ordered Zr0.2Ti0.8Mn (P4/mmm, #123) by DFT-r2SCAN -> Curie temperature 930 K, mean field temperature 1130 K, Curie Weiss temperature 1120 K, magnon bandwidth 556 meV, spin wave stiffness 1100 meV Å², exchange stiffness 21 pJ/m
DyNiSb (110)/BaAu2P4 (001) heterojunction by r2SCAN+rVV10 with HSE06 band edges (remark: 4f levels left out) -> valence offset (film less substrate) -0.03 eV, conduction offset (film less substrate) -0.36 eV
OsSi2 (Cmce), 189Os Mössbauer spectrum by DFT-r2SCAN -> mean isomer shift against a source of ¹⁸⁹Ir -0.12 mm/s
PbBi2Te4 on GaTe by HSE06 with a spin-orbit shift -> calculated lower sheet's gap 2.105 eV, calculated upper sheet's gap 0.449 eV
AuBaLaSeTe2 (Cmcm, #63), 197Au Mössbauer spectroscopy by r2SCAN+rVV10 -> quadrupole splitting (Au) -0.95 mm/s, field gradient Vzz (Au) -8.68 ×10²¹ V/m², field gradient's asymmetry (Au) 0.41
γ-CuI (F-43m, #216), geometry: r2SCAN-rVV10 by G₀W₀@r2SCAN, plus r2SCAN's shift by spin-orbit coupling -> calculated least direct gap 2.82 eV [experimental value: band gap = 2.95 eV (sphalerite, 298 K, direct)]
CTlZr2 MAX phase, CB electrons by HSE06 + spin-orbit coupling -> Seebeck coefficient at 300 K (doping 1e+18 per cm³) 7 μV/K, Seebeck coefficient at 300 K (doping 1e+19 per cm³) 7 μV/K, Seebeck coefficient at 300 K (doping 1e+20 per cm³) 7 μV/K
Co2CrPt9 (P4/mmm, #123) by r2SCAN + spin-orbit coupling -> orbital moments (spins along c, Co) 0.049 μB, orbital moments (spins along a, Co) 0.058 μB
Sc5Si2Te (I4/mcm, #140) by DFT-r2SCAN -> electrons outside the atoms per formula unit 0.15
BiO6ScTe (P-31c, #163), holes in the valence band by HSE06 + spin-orbit coupling -> highest power factor over relaxation time (300 K) 6.6 ×10¹⁰ W/(m K² s)
CdPtGeO5 (C2/c), Sb on Ge's site, in equilibrium with the phases into which the crystal would decompose by r2SCAN with HSE06 band edges (remark: further charges may be stable) -> formation energy with Fermi level in mid gap 2.44 eV
2H-AgGaO2 (P63/mmc) by r2SCAN + spin-orbit coupling (remark: The undoped crystal's own electrons and holes change the coefficient by 10 μV/K or more up to 10¹⁸ per cm³ at 900 K, and the second set's often at heavier doping and lower temperature too. Those values hang on the gap, and on giving electrons and holes the same relaxation time. r2SCAN usually makes a gap too narrow. HSE06 gives these bands a gap of 2.05 eV) -> undoped Seebeck coefficient (600 K) -553 μV/K